{"compound": "an intermediate of the gas-phase ligand exchange HfH2Cl2 + AlH3 → HfH3Cl + AlH2Cl", "system": "singlet, with both the old and the new bonds", "method": "ωB97X-D3(BJ)", "scissile Hf–Cl bond distance [Å]": 2.47, "Mayer bond order of the Hf–Cl bond broken in the reaction": 0.68, "scissile Al–H bond distance [Å]": 1.66, "Mayer bond order of the Al–H bond broken in the reaction": 0.56, "distance between the Hf and H atoms that become bonded in the reaction [Å]": 2.06, "Mayer bond order of the Hf–H bond formed in the reaction": 0.36}